DFT results

CCHC(C)CO_ads on ruthenium (10-11) was studied in rev-vdW-DF2, where its net Bader charge of the adsorbate equals -1.36 e, its ΔΦ$_{ads}$ at an area of 0.93 nm² per adsorbate equals 0.18 eV and its top harmonic vibrational frequency of the adsorbed species equals 3042 1/cm.

Within rev-vdW-DF2, Al(N(CH3)2)(CH3) adsorbed on Mo(321) is found to have a net Bader charge of the adsorbate of 0.04 e, a ΔΦ$_{ads}$ at an area of 1.11 nm² per adsorbate of -0.44 eV and a top harmonic vibrational frequency of the adsorbed species of 2988 1/cm.